Computed values

## MgO (F-43m), (110) surface, 8.2 Å film
DFT-PBE results
nearest-neighbor distance averaged over all atoms: 1.940 Å
distance between the top and bottom atomic planes of the slab: 6.419 Å
minimum distance between any two atoms: 1.885 Å

## SnPtTeSSe2, neutral Sn-on-Te antisite (Sn_Te) in a sheet, 36-site supercell
DFT-PBEsol results
thickness between the outermost atoms: 3.460 Å
average outward displacement of the defect's nearest neighbors: 0.085 Å
max. displacement of host atoms: 0.284 Å

## intermetallic RuIrCo (Imm2), (100) surface plane, 6.7 Å thick
MACE-MPA-0 (machine-learned potential) results
surface energy γ: 2.65 J/m^2

## ordered Hf0.5Zr0.25Ti0.25O2 (Pmmm)
DFT-PBE results
mean atomic volume: 12.2 A^3/atom

## ZnLa2P2Te (P-6m2), (11-20) surface plane, 4.6 Å thick
RPBE results
remark: doubtful: it includes the strain energy of another functional's geometry
surface energy γ: 0.47 J/m^2

## cubic BaNbO3
DFT-HSE06 results
calculated energy gap: 0.00 eV

## Janus PtSeS
PBE+D3(BJ) results
length of lattice vector a: 3.678 Å
c-axis lattice parameter: 4.702 Å
density ρ: 9.229 g/cm³
nearest-neighbor distance averaged over all atoms: 2.450 Å
mean separation ⟨d⟩ between sulfur and its 3 closest neighbors: 2.428 Å

## cubic CsHgCl3 (Pm-3m)
DFT (LDA) results
compression modulus: 42 GPa

## zinc-blende InSb (F-43m), Sn substituting for Sb, 1 in 16
DFT-r2SCAN results
length of lattice vector a: 6.555 Å
mean dopant–neighbour distance over the 4 closest atoms: 2.790 Å
volumetric strain based on volume per atom: -0.120 %

## W4S3Se5 (P3m1)
PBE+D3(BJ) results
length of lattice vector a: 3.231 Å
c-axis lattice parameter: 25.05 Å

## zinc-blende CdTe (F-43m), (110) surface, 11.3 Å film
DFT (LDA) results
electron affinity χ: 4.12 eV
experiment: CdTe (F-43m): electron affinity 4.28 eV (p-type)

## ordered Cd0.5Hg0.5S0.5Se0.5 (R3m)
DFT-PBEsol results
length of lattice vector a: 4.232 Å
c-axis lattice parameter: 20.75 Å
density ρ: 6.562 g/cm³
nearest-neighbor distance averaged over all atoms: 2.568 Å
mean separation ⟨d⟩ between sulfur and its 4 closest neighbors: 2.552 Å

## ordered W0.5Mo0.5 (Cmme), (010) surface plane, 4.4 Å thick
DFT-r2SCAN results
D(E) averaged from about 0.2 eV below to about 0.2 eV above EF: 0.892 states/eV per atom

## SnGeSi (C2/m), (110) surface plane, H-terminated 7.9 Å slab
DFT-HSE06 results
calculated energy gap: 2.27 eV

## ordered TiSn0.5Ge0.5O4 (P-1)
HSEsol results
remark: doubtful: it includes the strain energy of another functional's geometry
ΔH_mix relative to Sn3GeO8 (C2/m) and Ti3GeO8 (C2/m): 26.98 meV/atom

## indium monoiodide (InI), (010)-oriented film, ~12 Å thick, outermost In replaced by Tl
HSE06@PBE results
ionization potential (IP): 4.39 eV